Within PBEsol, VSb4 [C2/c] is found to have a volumetric mass density of 6.940 g/cm^3, a mean nearest-neighbour (NN) spacing of 2.630 Å, a lattice parameter a of 6.328 Å, a lattice constant b of 12.81 Å, a lattice parameter c of 6.738 Å and an angle between the a and c axes of the conventional cell of 109.5 degrees. Within PBEsol, Hf2RuNi [P4/mmm] is found to have a volumetric mass density of 13.36 g/cm^3, a mean nearest-neighbour (NN) spacing of 2.745 Å, a lattice parameter a of 3.172 Å, a lattice parameter c of 6.382 Å and a mean distance d_avg of the 8 nearest atoms from the Ni site of 2.737 Å. Within r²SCAN, AgY2 [P4/mmm] is found to have a volumetric mass density of 5.838 g/cm^3, a mean nearest-neighbour (NN) spacing of 3.215 Å, a lattice parameter a of 3.617 Å, a lattice parameter c of 12.42 Å and a mean distance d_avg of the 13 nearest atoms from the Ag site of 3.323 Å. Li4Sr3SnPbN6 [Cm] was studied in r²SCAN, where its volumetric mass density equals 5.222 g/cm^3, its mean nearest-neighbour (NN) spacing equals 2.140 Å, its lattice parameter a equals 6.199 Å, its lattice constant b equals 11.00 Å, its lattice parameter c equals 6.547 Å and its angle between the a and c axes of the conventional cell equals 93.85 degrees. Within PBEsol, Ga5As2Sb3 [R-3m] is found to have a volumetric mass density of 6.726 g/cm^3, a mean nearest-neighbour (NN) spacing of 2.719 Å, a lattice parameter a of 3.856 Å, a lattice parameter c of 49.67 Å and a mean distance d_avg of the 6 nearest atoms from the Ga site of 2.779 Å. La4Se3SPo2 [Cm] was studied in PBEsol, where its volumetric mass density equals 6.502 g/cm^3, its mean nearest-neighbour (NN) spacing equals 2.987 Å, its lattice parameter a equals 17.81 Å, its lattice constant b equals 4.823 Å, its lattice parameter c equals 8.373 Å and its angle between the a and c axes of the conventional cell equals 118.0 degrees. Within r²SCAN, Zn2Hg2SSeTe2 [Fmm2] is found to have a volumetric mass density of 6.683 g/cm^3, a mean nearest-neighbour (NN) spacing of 2.518 Å, a lattice parameter a of 8.490 Å, a lattice constant b of 8.628 Å, a lattice parameter c of 12.19 Å and an average bond length from Hg to its 4 closest atoms of 2.722 Å. AlPSnS [P3m1] was studied in HSE06+D3, where its volumetric mass density equals 3.501 g/cm^3, its mean nearest-neighbour (NN) spacing equals 2.420 Å, its lattice parameter a equals 3.763 Å, its lattice parameter c equals 8.073 Å and its mean distance d_avg of the 4 nearest atoms from the Sn site equals 2.532 Å. KAlO3 [P4mm] was studied in r²SCAN, where its volumetric mass density equals 2.736 g/cm^3, its mean nearest-neighbour (NN) spacing equals 1.978 Å, its lattice parameter a equals 3.429 Å, its lattice parameter c equals 5.890 Å and its mean distance d_avg of the 5 nearest atoms from the Al site equals 1.815 Å. Mn3Co [P63/mmc] was studied in PBEsol, where its volumetric mass density equals 9.152 g/cm^3, its mean nearest-neighbour (NN) spacing equals 2.398 Å, its lattice parameter a equals 4.905 Å, its lattice parameter c equals 3.896 Å and its mean distance d_avg of the 12 nearest atoms from the Co site equals 2.442 Å. SnHg3STe3 [Pmm2] was studied in PBEsol, where its volumetric mass density equals 8.907 g/cm^3, its mean nearest-neighbour (NN) spacing equals 2.835 Å, its lattice parameter a equals 4.215 Å, its lattice constant b equals 8.466 Å, its lattice parameter c equals 5.932 Å and its mean first-shell distance at the Hg site equals 2.974 Å. Within r²SCAN, Cu2CdGeTe2Se2 [C2] is found to have a volumetric mass density of 5.840 g/cm^3, a mean nearest-neighbour (NN) spacing of 2.489 Å, a lattice parameter a of 12.91 Å, a lattice constant b of 5.984 Å, a lattice parameter c of 5.971 Å and an angle between the a and c axes of the conventional cell of 116.6 degrees.